Computed values

NiCrYBaO₅ (space group P4mm) by N12-SX => net magnetization 0.33 μ_B/atom
C₁₄H₂₄N₂NiO₁₅P₄ (space group C2/c), under biaxial strain of -2% in the (001) plane by HSE06 => net magnetization 0.03 μ_B/atom
VTa₃S₆Se₂ (space group P3m1) by rVV10 (remark: doubtful: a missing or small moment may come from starting with too little spin, or none) => net magnetization 0.10 μ_B/atom
CrCo₄Ga₃ intermetallic (space group P4/mmm) by LDA (VWN) => net magnetization 0.41 μ_B/atom [experimental value: CoCr0.25Ga0.75 (alloy): saturation moment per atom = 0.35 μB (0 K, quenched, bulk magnetic measurements)]
Ni2In-type Mn2Sn (space group P63/mmc), spins ferromagnetic by WC => net magnetization 1.90 μ_B/atom [experimental value: Mn2Sn (P63/mmc): saturation moment per atom = 0.9 μB]
lithium manganese chloride Li₂MnCl₄ (space group I4̄2m), under biaxial strain of +1.6% in the (001) plane by HSE06 => net magnetization 0.71 μ_B/atom
V₂CrCN₂ (space group Fmmm), under biaxial strain of +1% in the (001) plane, other dimensions fixed by HSE06 => net magnetization 0.16 μ_B/atom
MnNi6 (space group C2/m), on the lattice of MnFe6 by HSE06 => net magnetization 1.21 μ_B/atom
cesium indium chromium chloride Cs₂InCrCl₆ (space group Fm3̄m), keeping the Cs₂InCrBr₆ lattice by r²SCAN => net magnetization 0.30 μ_B/atom
iron molybdenum oxide FeMoO₄ (space group Cmcm) by HSE06 => net magnetization 0.67 μ_B/atom
Sc₄MnRu intermetallic (space group Pmmn), keeping the Ti₄MnRu lattice by PBEsol => net magnetization 0.04 μ_B/atom
CoCu₃Ni₃ intermetallic (space group Imm2) by HISS => net magnetization 0.66 μ_B/atom